Calculated properties

Compound; Space group; System; Method; Remark; Distance between Cl and its nearest neighbor Bi in the -1 charge state [angstrom]
rhombohedral Bi2Se3; R-3m; Cl_i; HSE06; the guest may have taken a host atom's site; 2.50